DFT results

HSE06 ΔSCF on r2SCAN+rVV10 geometries predicts that a surface O atom (bonded to 2 Hf, and to B of the adsorbate; level with the adsorbate-free surface's top heavy atom) beside intact adsorbed BCl3 on bare (001) surface of monoclinic HfO2 (coverage 0.95 × 10¹⁴ cm⁻²) (remark: its lab check passed, but had no case like this; the surface is metastable, as it has a lower form; at best metastable, as a reacted form is lower; a bond of the surface opens) has a binding energy E_b of the oxygen 1s level with respect to the vacuum level of the surface without adsorbates (calibrated to one measured line) of 537.23 eV and an O 1s relative binding energy (substrate line set to zero) of 1.19 eV.